compound  space group  case  functional  average volume per atom [Å^3/atom]
Cs2PtAuO6  Fm-3m  -  SevenNet-l3i5 (machine-learned potential)  15.6
Mo3PdPt2Si3  P3m1  -  PET-OMat-S (machine-learned potential)  17.5
ordered Sn0.5Ge0.5Se  R-3m  (0001)-plane biaxial strain: -1%  r²SCAN  24.4
CoPt2NiSi4  Pm  (001)-plane biaxial strain: +3%  PET-OMat-S (machine-learned potential)  14.0
Sr2RuSnO6  I4/m  (001)-plane biaxial strain: +1.6%  MACE-MPA-0 (machine-learned potential)  13.5
Zr2TiO6  I4/mmm  -  rigid-ion Morse (force field)  10.7
RbCSeF3  P21/c  -  r²SCAN  21.7
Ta6ZrC7  Immm  -  PBEsol  11.2